First-principles data

crystal, symmetry, lab value, method, remark, result
Sr24Ca7RhO32, #6, -, r²SCAN, -, maximum atomic magnetic moment μ_max 1.85 μ_B; μ0M 0.00 T; energy change from FM to the most stable non-FM ordering -3 meV per magnetic atom
rock-salt MnO, Fm-3m, ordered moment = 4.79 μB (for Mn), r²SCAN, -, maximum atomic magnetic moment μ_max 4.17 μ_B; μ0M 0.00 T; energy change from FM to the most stable non-FM ordering -116.5 meV per magnetic atom
Zr4Zn2S, #227, -, r²SCAN, the magnetic order is undecided, maximum atomic magnetic moment μ_max 0.15 μ_B; μ0M 0.11 T; absolute value of the spin polarization at EF 17 %; energy change from FM to the most stable non-FM ordering 0.0 meV per magnetic atom
Cu4MnTe4, #12, -, r²SCAN, the magnetic order is undecided, maximum atomic magnetic moment μ_max 4.32 μ_B; μ0M 0.24 T; absolute value of the spin polarization at EF 22 %; energy change from FM to the most stable non-FM ordering 6 meV per magnetic atom
AuIn15Se16S8, Cm, -, r²SCAN+rVV10, -, maximum atomic magnetic moment μ_max 0.34 μ_B; μ0M 0.02 T
Li3UO4, I4/mmm, -, r²SCAN+U, -, maximum atomic magnetic moment μ_max 0.84 μ_B; μ0M 0.00 T; energy change from FM to the most stable non-FM ordering -4 meV per magnetic atom
CaVO2, #166, -, HSE06, -, maximum atomic magnetic moment μ_max 2.21 μ_B; μ0M 0.00 T; energy change from FM to the most stable non-FM ordering -131 meV per magnetic atom
NbPO4, C2/c, -, r²SCAN, -, maximum atomic magnetic moment μ_max 1.08 μ_B; μ0M 0.00 T
VTeS, #12, -, r²SCAN+rVV10, the magnetic order is undecided, maximum atomic magnetic moment μ_max 1.33 μ_B; μ0M 0.00 T; absolute value of the spin polarization at EF 0.00 %; energy change from FM to the most stable non-FM ordering -1 meV per magnetic atom
FeGa11Se30, P1, -, r²SCAN+rVV10, -, maximum atomic magnetic moment μ_max 3.59 μ_B; μ0M 0.00 T; energy change from FM to the most stable non-FM ordering -3 meV per magnetic atom
La3AgSn3, #63, -, r²SCAN, the magnetic order is undecided, maximum atomic magnetic moment μ_max 0.12 μ_B; μ0M 0.06 T
CaFe2O(AsO4)2, #62, -, r²SCAN+U, -, maximum atomic magnetic moment μ_max 4.04 μ_B; μ0M 0.00 T; energy change from FM to the most stable non-FM ordering -81 meV per magnetic atom
FeIn3Ti2O10, #4, -, r²SCAN+U, -, maximum atomic magnetic moment μ_max 3.92 μ_B; μ0M 0.00 T; energy change from FM to the most stable non-FM ordering -9 meV per magnetic atom
FeCo4, #166, Fe0.2Co0.8 (alloy): saturation moment per atom = 1.95 μB, r²SCAN, -, maximum atomic magnetic moment μ_max 2.98 μ_B; μ0M 2.20 T; absolute value of the spin polarization at EF 64 %; energy change from FM to the most stable non-FM ordering 231 meV per magnetic atom
holmium iron garnet (Ho3Fe5O12), -, "ordered moment = 8 μB (garnet, for Ho), saturation magnetisation = 0.0855 T (garnet, 293 K)", r²SCAN+U, 4f moments left out, maximum atomic magnetic moment μ_max 3.97 μ_B; μ0M 0.25 T; energy change from FM to the most stable non-FM ordering -191 meV per magnetic atom
NaFeAs2O7, #5, -, r²SCAN+U, -, maximum atomic magnetic moment μ_max 4.05 μ_B; μ0M 0.00 T; energy change from FM to the most stable non-FM ordering -18 meV per magnetic atom
Ca3HgN, #221, -, r²SCAN, -, maximum atomic magnetic moment μ_max 0.36 μ_B; μ0M 0.00 T; energy change from FM to the most stable non-FM ordering -106 meV per magnetic atom
tetragonal GdNbO4, -, -, r²SCAN, -, maximum atomic magnetic moment μ_max 6.89 μ_B; μ0M 0.00 T; energy change from FM to the most stable non-FM ordering -1 meV per magnetic atom
La2CuSi2, C2/m, -, r²SCAN, the magnetic order is undecided, maximum atomic magnetic moment μ_max 0.15 μ_B; μ0M 0.06 T; absolute value of the spin polarization at EF 7 %
MnCr2O4, #227, saturation moment per atom = 0.171 μB (spinel), r²SCAN+U+rVV10, -, maximum atomic magnetic moment μ_max 4.00 μ_B; μ0M 0.16 T; energy change from FM to the most stable non-FM ordering -27 meV per magnetic atom
GdSb2, #64, -, r²SCAN+rVV10, -, maximum atomic magnetic moment μ_max 7.10 μ_B; μ0M 0.00 T; absolute value of the spin polarization at EF 0.00 %; energy change from FM to the most stable non-FM ordering -14 meV per magnetic atom
Ca7Ni12MnO32, #8, -, r²SCAN+U, the magnetic order is undecided, maximum atomic magnetic moment μ_max 4.01 μ_B; μ0M 0.10 T; energy change from FM to the most stable non-FM ordering 0.0 meV per magnetic atom
Y4As3, #166, -, r²SCAN, -, maximum atomic magnetic moment μ_max 0.06 μ_B; μ0M 0.00 T; absolute value of the spin polarization at EF 0.00 %; energy change from FM to the most stable non-FM ordering -6 meV per magnetic atom
Ca24MnRu5O36, #147, -, r²SCAN, -, maximum atomic magnetic moment μ_max 2.50 μ_B; μ0M 0.01 T; energy change from FM to the most stable non-FM ordering -10 meV per magnetic atom